[PBEsol+DMFT] Sc2Mn2CSi2 in I4/mmm, neutral C-on-Si antisite, 35-atom cell (remark: doubtful: the result may owe much to the strain of another method's geometry): largest lasting moment of a d shell in the paramagnet = 1.039 μB, largest instantaneous moment of a d shell = 2.176 μB
[TM] MnCu3Al4 in #123, neutral manganese vacancy, 32-atom cell (remark: doubtful): density of states within about 0.4 eV of the Fermi level = 0.368 states/eV per atom, spin polarisation near the Fermi level = -15.87 %, net spin moment of the cell = 3.906 μB, largest spin moment on one atom = 2.597 μB